DFT results

β-Ga2O3, rhenium-for-gallium substitution, charge +2, spin 1, on the Ga site with 6 O at a mean 2.00 Å, about C1 symmetry, nucleus: Ga with 4 O at 1.81 to 1.90 Å, 3.42 Å from the atom with the most spin
functional: HSE06 hybrid DFT
remark: the isotropic part lacks core polarization
isotropic ⁶⁹Ga hyperfine coupling a: 16.6 MHz
axial ⁶⁹Ga hyperfine coupling b (A∥ = a + 2b): 1.65 MHz

wurtzite GaN in P63mc, Mn on Ga's site next to O on N's site, charge 0, spin 5/2, about Cs symmetry, nucleus: Ga with 4 N at 1.92 to 1.96 Å, 3.17 Å from the atom with the most spin, mean of 2 alike
functional: r2SCAN on HSE06 geometries
remark: the isotropic part lacks core polarization; in a test radical the isotropic part was over 25% off the all-electron value
isotropic ⁶⁹Ga hyperfine coupling a: 9.23 MHz
axial ⁶⁹Ga hyperfine coupling b (A∥ = a + 2b): 0.65 MHz

GaAs, interstitial iron atom, charge +2, spin 2, about C3v symmetry, nucleus: Ga with 4 As at 2.44 to 2.51 Å, 5.12 Å from the atom with the most spin
functional: DD-PBE0 on HSE06 geometries
remark: the isotropic part lacks core polarization
isotropic ⁶⁹Ga hyperfine coupling a: -14.1 MHz
axial ⁶⁹Ga hyperfine coupling b (A∥ = a + 2b): -0.28 MHz